Calculated properties

When substitutional N on the O site neighboring an In vacancy defect in InGaZnO4 (space group P2/m) (Ga and Zn ordered in rows, charge +4, C1 symmetry, local vibrational mode: the 3rd highest of 5, mainly a stretch of O-N) is calculated with RPBE at r²SCAN's lattice (remark: its lab check passed, but had no case like this; the structure may be metastable in r2SCAN), the harm. freq. is 992 cm-1.

When the etch step (*O)2SiF2 + HF(g) + H2O(g) → (*O)SiF3 + *OH + H2O(g) (HF breaking the Si-O back bond, with H2O as the proton's relay; once the site has reacted with 1 HF) on α-cristobalite SiO2(101), θ(F) = 4.9 nm⁻² (1.63 nm² slab cell) is calculated with transition-state theory on ωB97M-V//r²SCAN+rVV10 with a CCSD(T) cluster correction (remark: r2SCAN+rVV10 missed its lab check on barriers), the common logarithm of the elementary-step rate constant in s⁻¹ at 25 °C, referenced to the adsorbed state is -3.1, the common logarithm of the elementary-step rate constant in s⁻¹ at 250 °C, referenced to the adsorbed state is 2.6 and the common logarithm of the elementary-step rate constant in s⁻¹ at 600 °C, referenced to the adsorbed state is 5.6.